* AlGa2B3N6 (P31m): LDA (remark: doubtful: it includes the strain energy of another functional's geometry) mixing enthalpy with respect to P3m1 AlBN2 and P3m1 GaBN2 -1.868 meV/atom